GeSiC2 (R3m), neutral antisite germanium on the carbon sublattice (next to 1 Ge and 3 Si), supercell of 28 atoms | PBEsol | theoretical width of the largest electronic gap close to EF 1.150 eV | theoretical ε(lowest unoccupied) − ε(highest occupied) 1.150 eV
HfSiC2 (P3m1), gallium atom occupying a silicon lattice site (site 1 of 2), 1-in-18 replacement | optB86b-vdW | theoretical width of the largest electronic gap close to EF 1.109 eV | theoretical ε(lowest unoccupied) − ε(highest occupied) 0.000 eV
YSc2N3 (I4/mmm) | HSE06 | theoretical width of the largest electronic gap close to EF 0.985 eV | theoretical ε(lowest unoccupied) − ε(highest occupied) 0.985 eV
Sr3HfTi2O9 (P-3m1) | HSE03 | theoretical width of the largest electronic gap close to EF 3.473 eV | theoretical ε(lowest unoccupied) − ε(highest occupied) 3.473 eV
NaTlSb2Te4 (P-1) | HSE06 (remark: doubtful: the step to a band edge, which was taken from another method's bands, may not hold here) | theoretical width of the largest electronic gap close to EF 1.005 eV | theoretical ε(lowest unoccupied) − ε(highest occupied) 1.005 eV
SnSi5C6 (P3m1), phosphorus atom occupying a carbon lattice site (site 6 of 6), with 5.56% phosphorus | HSE06 | theoretical width of the largest electronic gap close to EF 1.307 eV | theoretical ε(lowest unoccupied) − ε(highest occupied) 0.000 eV | total spin magnetic moment of the cell 0.997 μB | maximum atom-resolved spin moment 0.034 μB
W2S3Se (P3m1) | HSE06@PBE | theoretical width of the largest electronic gap close to EF 1.315 eV | theoretical ε(lowest unoccupied) − ε(highest occupied) 1.315 eV
GaAlN2 (Pmn21), Ge substituting for Ga, 1 in 8 | LDA | theoretical width of the largest electronic gap close to EF 2.886 eV | theoretical ε(lowest unoccupied) − ε(highest occupied) 0.000 eV
Mo4S5Se3 (P3m1), tantalum atom occupying a molybdenum lattice site (site 3 of 4), 1-in-12 replacement | LDA | theoretical width of the largest electronic gap close to EF 0.250 eV | theoretical ε(lowest unoccupied) − ε(highest occupied) 0.000 eV
K4Cl3Br (R-3m), calcium atom occupying a potassium lattice site (next to 6 Cl), +1% equibiaxial strain in (0001) ∥ cubic {111}, replacing 1 in every 16 | PBEsol | theoretical width of the largest electronic gap close to EF 4.238 eV | theoretical ε(lowest unoccupied) − ε(highest occupied) 0.000 eV
AlPS4 (I222), iodine atom occupying a sulfur lattice site, with 4.17% iodine | rev-vdW-DF2 | theoretical width of the largest electronic gap close to EF 1.082 eV | theoretical ε(lowest unoccupied) − ε(highest occupied) 0.396 eV
CuHgSBr (Pmma) | PBEsol | theoretical width of the largest electronic gap close to EF 0.389 eV | theoretical ε(lowest unoccupied) − ε(highest occupied) 0.389 eV
BaSrTi2O6 (P4mm), hafnium atom occupying a titanium lattice site (6-fold site), 1-in-6 replacement | AM05 | theoretical width of the largest electronic gap close to EF 1.794 eV | theoretical ε(lowest unoccupied) − ε(highest occupied) 1.794 eV [experiment: Ba0.5Sr0.5TiO3 (alloy, Pm-3m): optical gap 3.2 eV (film, spin-coated at 8000 rpm on Si, annealed at 850 C, Tauc plot from reflectance)]
ScAl2N3 (P3m1), neutral Sc vacancy, 24-atom cell | HSEsol | theoretical width of the largest electronic gap close to EF 1.247 eV | theoretical ε(lowest unoccupied) − ε(highest occupied) 0.900 eV | total spin magnetic moment of the cell 1 μB | maximum atom-resolved spin moment 0.552 μB
WMoSeTe3 (P3m1), neutral W-on-Mo antisite, 24-atom cell | HSE06@PBE | theoretical width of the largest electronic gap close to EF 1.124 eV | theoretical ε(lowest unoccupied) − ε(highest occupied) 1.124 eV
rock salt LiF, chlorine atom occupying a fluorine lattice site, 1-in-27 replacement | HSE06 | theoretical width of the largest electronic gap close to EF 9.984 eV | theoretical ε(lowest unoccupied) − ε(highest occupied) 9.984 eV [experiment: undoped LiF (Fm-3m): band gap 13.6 eV (direct, at zone centre)]